Calculated properties

Crystal	Symmetry	Case	Method	Remark	Defect formation energy [eV]
BiPd$_{4}$BaP$_{2}$	P4/mmm, tetragonal	neutral phosphorus vacancy defect (VP), 32-atom host supercell, chemical potentials taken from the elemental phases	DFT (PBEsol)	doubtful	1.86